wurtzite GaN, substitutional lead impurity at the gallium site, charge 0, spin 1/2, about C3v symmetry, nucleus: Pb with 4 N at 2.23 to 2.25 Å, part of the defect, 2.25 Å from the atom with the most spin by PBEsol on HSE06 geometries (remark: the isotropic part lacks core polarization) → isotropic hyperfine splitting constant of ²⁰⁷Pb 20577 MHz, anisotropic ²⁰⁷Pb hyperfine constant b (A∥ = a + 2b) -1.33 MHz
C [Fd-3m], magnesium–oxygen complex (Mg_C–O_C), charge +1, spin 3/2, about Cs symmetry, nucleus: C with 4 C at 1.52 to 1.55 Å, 4.74 Å from the atom with the most spin, mean of 4 alike by r2SCAN on HSE06 geometries (remark: the ground state is unsure) → ∫(ρ↑ − ρ↓) dV over the atom's Voronoi cell 0.038 electrons
Al-for-Si substitution in the near-interface region of SiO₂ on polar-oriented 4H-SiC, 3.2 Å into 4H-SiC from interface 1 (Si face, (0001), 4H-SiC/SiO₂), site bonded to 4 C by HISS (remark: one site in one model; a charge may be bound only by the small cell; the same calculation in HSE06 missed its lab check) → position of the 0/-1 charge transition level relative to the valence-band maximum of 4H-SiC 0.21 eV
α-cristobalite SiO₂(101) surface with 4.9 single silanol groups per nm², band of the rock of CH3 bonded to N (mixed with the antisymmetric deformation of CH3 bonded to N; the highest in wavenumber of 3 such; 2 modes per cell) at the reacting site after the step O-Mo(NMe2)3* → O-MoH(NMe2)2* + MeN=CH2 (earlier: Mo(NMe2)4 binds at O-H and loses NMe2 as HNMe2), cell area 1.6 nm² by DFT (PBEsol) (remark: not checked against measurements; the product may have lower forms; rough, from few k-points) → infrared intensity per cell, sum of the two in-plane polarizations 4.0 km/mol
interstitial H near the interface of GeO2 on Ge(110), 4.8 Å into the amorphous GeO2 from interface 2, bonded to 1 O at charge +1, bonded to 1 O at charge -1 by HSE06 hybrid DFT (remark: one site in one model; its depth differs with its charge) → total spin magnetisation in charge state +1 0.00 Bohr magnetons, nearest-neighbour distance of the H atom (H–O), q = +1 1.022 angstrom, Q(H) from IAO analysis, charge state +1 0.40 e
hydroxylated monoclinic ZrO₂(-111) surface (4.5 bridging OH/nm²), surface Zr atom (bonded to 6 O, and to N of the adsorbate; 1.6 Å below the adsorbate-free surface's top heavy atom) beside intact adsorbed NH3, adsorbed at a surface density of 0.75 × 10¹⁴ per cm² by PBEsol ΔSCF on r2SCAN+rVV10 geometries (remark: its lab check passed, but had no case like this; a bond of the surface opens; less sure for a transition metal in a compound) → Zr 3d5/2 chemical shift referenced to the substrate's own Zr 3d5/2 line -0.30 eV
β-Si3N4(0001) with 6.0 NH2 and 6.0 NH per nm², C atom (in C6H18N3Zr; bonded to 3 H and C; one of 2 alike) of the adsorbed product of the step N-Zr(NEtMe)3* + NH3 → N-Zr(NH2)(NEtMe)2* + HNEtMe (earlier: Zr(NEtMe)4 binds at N-H and loses NEtMe as HNEtMe), coverage 0.67 per nm² by HSE06 ΔSCF on r2SCAN+rVV10 geometries (remark: not checked against measurements; the product may have lower forms) → ΔEB(C 1s) versus C bonded to 3 H and C in Zr(NMeEt)4 vapour -1.45 eV
polar orthorhombic (Pca21) HfO2 with La on 6.25% of the cation sites and V on 6.25% of the cation sites, stress-free, one quasi-random Hf28La2V2O64 cell, lowest unconstrained path found for polarization reversal in 32 formula units by r2SCAN+rVV10 → transition-state volume per cation 34.16 Å^3, calculated Eg (at the transition state) 2.40 eV